Computed values

- palladium disulfide (PdS$_{2}$) (P2$_{1}$/c, no. 14): HSE06 theoretical smallest direct gap 1.93 eV
- AgFeCO$_{6}$Se (R3, no. 146): r2SCAN+U theoretical smallest direct gap 2.04 eV
- VSc$_{7}$O$_{12}$ (C2/c, no. 15): HSE06 theoretical smallest direct gap 3.60 eV, mass density 3.97 g/cm³, signed distance to the hull of all other phases (positive above) 7 meV/atom
- Y$_{2}$SiBr$_{2}$ (P$\bar{3}$m1, no. 164): HSE06 theoretical smallest direct gap 0.86 eV, theoretical band gap with SOC 0.36 eV
- AcWN3 (Amm2): HSE06 theoretical smallest direct gap 1.94 eV, theoretical band gap with SOC 1.05 eV, mass density 11.20 g/cm³, signed distance to the hull of all other phases (positive above) -49 meV/atom
- AlGaAgLiO$_{4}$ (Pc, no. 7): HSE06 theoretical smallest direct gap 3.33 eV, mass density 4.77 g/cm³
- SrGe (P212121): HSE06 theoretical smallest direct gap 0.71 eV, theoretical band gap with SOC 0.59 eV
- Sm2Zr2O5S2 (I4/mmm): HSE06 (remark: 4f levels left out) theoretical smallest direct gap 3.37 eV, theoretical band gap with SOC 3.29 eV
- Ti$_{2}$MnO$_{6}$ (Pbcn, no. 60): r2SCAN+U theoretical smallest direct gap 1.94 eV
- Mo$_{2}$TeI$_{2}$ (Cmcm, no. 63): HSE06 theoretical smallest direct gap 0.85 eV, theoretical band gap with SOC 0.83 eV
- silver pertechnetate (AgTcO$_{4}$) (I4$_{1}$/amd, no. 141): HSE06 theoretical smallest direct gap 3.33 eV, theoretical band gap with SOC 3.25 eV
- TaCsTeO$_{6}$ (P4$_{1}$22, no. 91): PBEsol theoretical smallest direct gap 2.02 eV